- Al2Sn2SeS3 (Fmm2, #42): revTPSS (remark: doubtful: it includes the strain energy of another functional's geometry) alloy formation enthalpy from the I4/mcm parent compounds AlSnS2 and AlSnSe2 -0.939 meV atom⁻¹